transition-state theory with Eckart tunneling on r2SCAN-D4//ωB97X-D3(BJ) predicts that the gas-phase protolysis TiCl4 + CH3CH(CH3)OH → Ti(CH3CH(CH3)O)Cl3 + HCl (remark: the same calculation in ωB97M-V missed its lab check on rates) has a log10 of the high-pressure-limit rate constant (cm³ molecule⁻¹ s⁻¹) at 100 °C of -15.1, a log10 of the high-pressure-limit rate constant (cm³ molecule⁻¹ s⁻¹) at 200 °C of -15.1, a log10 of the high-pressure-limit rate constant (cm³ molecule⁻¹ s⁻¹) at 300 °C of -15.0 and a log10 of the high-pressure-limit rate constant (cm³ molecule⁻¹ s⁻¹) at 400 °C of -14.9.
transition-state theory with Eckart tunneling on PBE0-D3(BJ)//ωB97X-D3(BJ) predicts that the gas-phase reaction MoH2Cp2 + cyclo[OSiH2OSiH2] → MoH(OSiH2OSiH3)Cp2 (second reactant: a molecular model of a siloxane ring of two Si; surface modeled: silica) (remark: not checked against measurements) has a log10 of the high-pressure-limit rate constant (cm³ molecule⁻¹ s⁻¹) at 100 °C of -34.7, a log10 of the high-pressure-limit rate constant (cm³ molecule⁻¹ s⁻¹) at 200 °C of -30.3, a log10 of the high-pressure-limit rate constant (cm³ molecule⁻¹ s⁻¹) at 300 °C of -27.5 and a log10 of the high-pressure-limit rate constant (cm³ molecule⁻¹ s⁻¹) at 400 °C of -25.4.
transition-state theory with Eckart tunneling on PW6B95-D3(BJ)//ωB97X-D3(BJ) predicts that the abstraction WOCl4(g) + CH3(g) → WOCl3(g) + CH3Cl(g) (remark: not checked against measurements; strong spin-orbit coupling is left out) has a log10 of the high-pressure-limit rate constant (cm³ molecule⁻¹ s⁻¹) at 100 °C of -12.1, a log10 of the high-pressure-limit rate constant (cm³ molecule⁻¹ s⁻¹) at 200 °C of -12.1, a log10 of the high-pressure-limit rate constant (cm³ molecule⁻¹ s⁻¹) at 300 °C of -12.1 and a log10 of the high-pressure-limit rate constant (cm³ molecule⁻¹ s⁻¹) at 400 °C of -12.0.
transition-state theory with Eckart tunneling on PW6B95-D3(BJ)//ωB97X-D3(BJ) gives the gas-phase ligand exchange MoCl5 + Si2H6 → MoHCl4 + SiH3SiH2Cl (remark: not checked against measurements) a log10 of the high-pressure-limit rate constant (cm³ molecule⁻¹ s⁻¹) at 100 °C of -20.8, a log10 of the high-pressure-limit rate constant (cm³ molecule⁻¹ s⁻¹) at 200 °C of -19.5, a log10 of the high-pressure-limit rate constant (cm³ molecule⁻¹ s⁻¹) at 300 °C of -18.7 and a log10 of the high-pressure-limit rate constant (cm³ molecule⁻¹ s⁻¹) at 400 °C of -18.1.
transition-state theory with Eckart tunneling on r2SCAN-D4//ωB97X-D3(BJ) gives the metathesis reaction WF6 + AlCl3 → WClF5 + AlCl2F in the gas phase (remark: not checked against measurements; a lower saddle may exist) a log10 of the high-pressure-limit rate constant (cm³ molecule⁻¹ s⁻¹) at 100 °C of -19.7, a log10 of the high-pressure-limit rate constant (cm³ molecule⁻¹ s⁻¹) at 200 °C of -18.7, a log10 of the high-pressure-limit rate constant (cm³ molecule⁻¹ s⁻¹) at 300 °C of -18.0 and a log10 of the high-pressure-limit rate constant (cm³ molecule⁻¹ s⁻¹) at 400 °C of -17.5.
transition-state theory with Eckart tunneling on CCSD(T)//ωB97X-D3(BJ) predicts that the gas-phase abstraction pathway from RuCl4 + H to RuCl3 + HCl (remark: not checked against measurements; in ωB97M-V at 300 °C it's limited by collisions, so only an upper bound; a ground state's spin is unsure; needs a change of spin, so may be far slower; a far lower saddle may exist; overstated, as the saddle lies below the reactants; its basis overbinds saddles with such heavy atoms, so the barrier is probably too low) has a log10 k at 100 °C (quartet path, high-pressure limit, k in cm³ molecule⁻¹ s⁻¹) of -8.7, a log10 k at 200 °C (quartet path, high-pressure limit, k in cm³ molecule⁻¹ s⁻¹) of -8.6, a log10 k at 300 °C (quartet path, high-pressure limit, k in cm³ molecule⁻¹ s⁻¹) of -8.6 and a log10 k at 400 °C (quartet path, high-pressure limit, k in cm³ molecule⁻¹ s⁻¹) of -8.5.
transition-state theory with Eckart tunneling on r2SCAN-D4//ωB97X-D3(BJ) gives the gas-phase reaction MoF6 + HCl → MoClF5 + HF (remark: the same calculation in ωB97M-V missed its lab check on rates; part of the path wasn't followed, so the barrier may be higher) a log10 of the high-pressure-limit rate constant (cm³ molecule⁻¹ s⁻¹) at 100 °C of -23.9, a log10 of the high-pressure-limit rate constant (cm³ molecule⁻¹ s⁻¹) at 200 °C of -21.5, a log10 of the high-pressure-limit rate constant (cm³ molecule⁻¹ s⁻¹) at 300 °C of -20.0 and a log10 of the high-pressure-limit rate constant (cm³ molecule⁻¹ s⁻¹) at 400 °C of -18.8.
transition-state theory with Eckart tunneling on ωB97M-V//ωB97X-D3(BJ) gives the metathesis reaction Ga(C2H5)3 + Si2H6 → GaH(C2H5)2 + CH3CH2SiH2SiH3 in the gas phase (remark: not checked against measurements) a log10 of the high-pressure-limit rate constant (cm³ molecule⁻¹ s⁻¹) at 100 °C of -30.4, a log10 of the high-pressure-limit rate constant (cm³ molecule⁻¹ s⁻¹) at 200 °C of -27.2, a log10 of the high-pressure-limit rate constant (cm³ molecule⁻¹ s⁻¹) at 300 °C of -25.1 and a log10 of the high-pressure-limit rate constant (cm³ molecule⁻¹ s⁻¹) at 400 °C of -23.6.
transition-state theory with Eckart tunneling on ωB97M-V//ωB97X-D3(BJ) predicts that the gas-phase reaction HfCl4 + cyclo[NHSiH2NHSiH2] → Hf(NHSiH2NHSiH2Cl)Cl3 (second reactant: a molecular model of a silazane ring of two Si; surface modeled: silicon nitride) (remark: not checked against measurements; a structure keeps a stray imaginary mode; overstated, as the saddle lies below the reactants) has a log10 of the high-pressure-limit rate constant (cm³ molecule⁻¹ s⁻¹) at 100 °C of -12.3, a log10 of the high-pressure-limit rate constant (cm³ molecule⁻¹ s⁻¹) at 200 °C of -12.8, a log10 of the high-pressure-limit rate constant (cm³ molecule⁻¹ s⁻¹) at 300 °C of -13.2 and a log10 of the high-pressure-limit rate constant (cm³ molecule⁻¹ s⁻¹) at 400 °C of -13.4.
transition-state theory with Eckart tunneling on PBE0-D3(BJ)//ωB97X-D3(BJ) gives the gas-phase oxidative addition RhCl(PF3)2 + NH3 → RhH(NH2)Cl(PF3)2 (remark: the same calculation in ωB97M-V missed its lab check on rates; may be far slower at low pressure; the pair may be trapped as a complex) a log10 of the high-pressure-limit rate constant (cm³ molecule⁻¹ s⁻¹) at 100 °C of -20.7, a log10 of the high-pressure-limit rate constant (cm³ molecule⁻¹ s⁻¹) at 200 °C of -19.2, a log10 of the high-pressure-limit rate constant (cm³ molecule⁻¹ s⁻¹) at 300 °C of -18.2 and a log10 of the high-pressure-limit rate constant (cm³ molecule⁻¹ s⁻¹) at 400 °C of -17.4.
transition-state theory with Eckart tunneling on PBE0-D3(BJ)//ωB97X-D3(BJ) predicts that the gas-phase ligand exchange Ir(CH2CHCHCH2)Cp + AlH3 → IrH(CH2CHCHCH2) + AlH2Cp (remark: not checked against measurements; in ωB97M-V at 300 °C it's limited by the products' separation, so only an upper bound; one step's saddle wasn't found in DFT) has a log10 of the high-pressure-limit rate constant (cm³ molecule⁻¹ s⁻¹) at 100 °C of -28.7, a log10 of the high-pressure-limit rate constant (cm³ molecule⁻¹ s⁻¹) at 200 °C of -24.0, a log10 of the high-pressure-limit rate constant (cm³ molecule⁻¹ s⁻¹) at 300 °C of -21.0 and a log10 of the high-pressure-limit rate constant (cm³ molecule⁻¹ s⁻¹) at 400 °C of -18.8.
transition-state theory with Eckart tunneling on PW6B95-D3(BJ)//ωB97X-D3(BJ) predicts that the gas-phase reaction Al(CH3)3 + Si(OH)(CH3)(OSiH3)2 → Al(OSi(CH3)(OSiH3)2)(CH3)2 + CH4 (second reactant: a molecular model of a silanol beside a methyl; surface modeled: a low-k organosilicate) (remark: not checked against measurements; overstated, as the saddle lies below the reactants) has a log10 of the high-pressure-limit rate constant (cm³ molecule⁻¹ s⁻¹) at 100 °C of -11.9, a log10 of the high-pressure-limit rate constant (cm³ molecule⁻¹ s⁻¹) at 200 °C of -12.8, a log10 of the high-pressure-limit rate constant (cm³ molecule⁻¹ s⁻¹) at 300 °C of -13.4 and a log10 of the high-pressure-limit rate constant (cm³ molecule⁻¹ s⁻¹) at 400 °C of -13.8.